Calculated properties

compound, symmetry, case, functional, remark, ΔE_f [eV]
In3GaSbP3, R3m, "neutral Ga vacancy, 32-atom cell, from the pure elements", r2SCAN meta-GGA, -, 2.80
CdMgSe₂, "R3m, No. 160", "neutral Se_{Mg}, vs. pure elements, 28 atoms/cell", PET-OMat-S (machine-learned potential), -, 3.95
VTiCN, "R3m, No. 160", "neutral Va_{C}, vs. pure elements, 28 atoms/cell", DFT (PBE), -, 0.38
TaSiC₂, "P6₃mc, No. 186", "neutral Si_{C} (next to 1 Si and 3 Ta), vs. pure elements, 32 atoms/cell", DFT (PBE), doubtful: it includes the strain energy of another functional's geometry, 2.94
Sn₂ZnCdO₆, "R3, No. 146", "neutral Va_{Cd}, vs. pure elements, 40 atoms/cell", DFT (PBE), doubtful: it includes the strain energy of another functional's geometry, 5.63
Si₃Ge₅, "P4̄3m, No. 215", "neutral Siᵢ, Si-rich environment, 32 atoms per supercell", r2SCAN meta-GGA, -, 4.61
KO₃Br, "R3m, No. 160", "neutral Va_{O}, vs. pure elements, 45 atoms/cell", DFT (PBE), -, 0.78
Nb₂Ta₃TiC₃, "Cm, No. 8", "neutral Va_{C} (next to 1 Nb and 5 Ta), vs. pure elements, 27 atoms/cell", DFT (PBEsol), -, 2.87
HgCdSe₂, "P4̄m2, No. 115", "neutral Fᵢ, vs. pure elements, 32 atoms/cell", DFT (PBEsol), -, -1.52
Sn₂GeSiO₈, "Cmm2, No. 35", "neutral Si_{Sn} (site 2 of 2), vs. pure elements, 24 atoms/cell", PBE+D3, doubtful: it includes the strain energy of another functional's geometry, -2.28
LaB5C, P4mm, "neutral C vacancy, 56-atom cell, from the pure elements", DFT (PBE), -, 0.46
calcium metavanadate (CaV₂O₆), "C2/m, No. 12", "neutral Va_{O} (site 1 of 3), vs. pure elements, 27 atoms/cell", PW91, doubtful: it includes the strain energy of another functional's geometry, 4.45
gallium(II) sulfide (GaS), "R3̄m, No. 166", "neutral Sᵢ, +2.4% biaxial (0001) strain, 52-atom supercell, S-rich conditions", PBE+D3(BJ), -, 1.32
zinc germanium nitride (ZnGeN₂), "P3m1, No. 156", "neutral Zn_{Ge}, vs. pure elements, 36 atoms/cell", DFT-LDA, doubtful: it includes the strain energy of another functional's geometry, 0.33
NiTeSe, "P3m1, No. 156", "neutral Hᵢ, vs. pure elements, 27 atoms/cell", optB88-vdW, doubtful: it includes the strain energy of another functional's geometry, 1.01
Ge₃Si₃N₈, "C2, No. 5", "neutral Va_{Ge} (site 2 of 2), vs. pure elements, 28 atoms/cell", DFT (PBEsol), -, 8.65
Hf₈C₅, "R3̄m, No. 166", "neutral Va_{C} (site 3 of 3), C-rich environment, 26 atoms per supercell", DFT (PBEsol), -, 2.22
Al₂GaScN₄, "Cm, No. 8", "neutral Ga_{Sc}, vs. pure elements, 32 atoms/cell", PET-OMAD-S (machine-learned potential), -, 1.93
GaAlIn₄P₄As₂, "P2, No. 3", "neutral Ga_{In} (site 1 of 2), vs. pure elements, 24 atoms/cell", DFT (PBEsol), -, -0.26
GeSi₅N₈, "Pm, No. 6", "neutral Va_{Si} (site 2 of 5), vs. pure elements, 28 atoms/cell", SevenNet-l3i5+D3(BJ) (machine-learned potential), -, 11.36
tetragonal tungsten disilicide, -, "neutral Va_{W}, Si-rich environment, 27 atoms per supercell", PET-OMAD-S (machine-learned potential), -, 2.09
Hf₂SnSiO₈, "Imm2, No. 44", "neutral Va_{Hf} (site 2 of 2), vs. pure elements, 24 atoms/cell", DFT (PBEsol), -, 16.61
GeSi₂, "Cm, No. 8", "neutral Va_{Ge} (site 4 of 4), Ge-rich environment, 36 atoms per supercell", DFT (PBE), -, 3.20
GeBiSbTe₄, -, "neutral Va_{Te} (next to 3 Bi and 3 Ge) in a sheet, vs. pure elements, 28 atoms/cell", r2SCAN meta-GGA, doubtful: it includes the strain energy of another functional's geometry, 1.44
AlScN₂, "Cmmm, No. 65", "neutral Va_{N} (next to 2 Al and 4 Sc), 32-atom supercell under +1.6% (110) biaxial strain ({100} of the parent cubic lattice), pure-element chemical potentials", DFT (PBEsol), -, 3.68
NbTaHf₂N₄, "P3m1, No. 156", "neutral Va_{Nb}, vs. pure elements, 32 atoms/cell", RPBE, doubtful: it includes the strain energy of another functional's geometry, 1.95
In₂TeSe, "Pmn2₁, No. 31", "neutral Se_{Te} (site 1 of 2), vs. pure elements, 32 atoms/cell", DFT-LDA, doubtful: it includes the strain energy of another functional's geometry, -0.27
SnGe3S4, Pm, "neutral S vacancy (site 1 of 4), 32-atom cell, from the pure elements", rev-vdW-DF2, -, 2.14
zinc-blende GaAs, F-43m, "neutral Ga vacancy, 32-atom cell, As-rich", PET-OMat-S (machine-learned potential), -, 2.29
AlInSb₂, "P4̄m2, No. 115", "neutral Va_{Sb}, vs. pure elements, 32 atoms/cell", r2SCAN meta-GGA, doubtful, 3.12
Al₄NiCoRu₂, "R3̄m, No. 166", "neutral Co_{Al} (14-fold site), vs. pure elements, 32 atoms/cell", DFT (PBEsol), -, 2.31
Al3InP4, P-43m, "neutral Li interstitial, 32-atom cell, from the pure elements", DFT (PBEsol), -, 0.29